DFT results

formula & symmetry & case & theory & calculated band gap [eV] \\
\hline
PbSe$_{5}$Sr$_{4}$ & I4/m, #87 & - & r²SCAN & 2.51 \\
Cr2Mn & Cmcm & -1.6% biaxial strain in the (010) plane & r²SCAN+rVV10 & 0.00 \\